First-principles data

HSE06 gives a substitutional Ag impurity at the Hf site in zircon-type HfO4Si (using elemental reference phases for the atomic chemical potentials) (remark: a hybrid suits this metal reservoir poorly; not checked against measurements) a defect formation enthalpy with the Fermi energy at midgap of 11.53 eV, a q minimizing the formation energy E_f(q) at E_F = E_g/2 above the VBM of -2 e, a formation energy at the VBM for charge state +1 of 15.73 eV, a formation energy at the VBM for charge state 0 of 16.14 eV, a formation energy at the VBM for charge state -1 of 17.00 eV and a formation energy at the VBM for charge state -2 of 18.77 eV.
HSE06 gives a Co interstitial defect in ZB AsGa (charge +1, spin 1, about Td symmetry, nucleus: As with 4 Ga at 2.47 to 2.49 Å and 1 Co at 2.83 Å, 2.83 Å from the atom with the most spin, mean of 6 alike) (remark: the isotropic part lacks core polarization; in a test radical the isotropic part was over 25% off the all-electron value) a ⁷⁵As hyperfine principal component A_1 (ordered by increasing magnitude) of 33.4 MHz, an arsenic-75 hyperfine tensor eigenvalue with the middle absolute value of 35.9 MHz and a ⁷⁵As A-tensor principal value A_3 (ordered by increasing magnitude) of 40.1 MHz.
HSE06 on r²SCAN geometries predicts that an H atom (of a hydroxyl; nearest O at 0.979 and 1.89 Å; its O has Zn at 2.04 Å (which has 4 O), Zn at 2.05 Å (4 O), Zn at 2.12 Å (4 O)) at interstitial H (charge +1; as a hydroxyl; nearest metals Zn at 2.3 Å, Zn at 2.4 Å, Ga at 2.5 Å, Zn at 2.5 Å and Zn at 2.5 Å) in non-crystalline Ga-Zn oxide of metal composition Ga:Zn = 1:2 (remark: such values missed their lab check, which had only other elements; a learned potential made the glass) has a NQCC C_Q for ²H of 0.252 MHz and a quadrupolar asymmetry of 0.07.
r²SCAN+rVV10 predicts that SiH2Cl2 on fluorinated m-ZrO2(001) (7.5 bridging F/nm²) (molecularly adsorbed at 0.93 per nm²) (remark: not checked against measurements; at best metastable, as a reacted form is lower in r2SCAN+rVV10) has an adsorption energy (negative if bound) of -0.67 eV.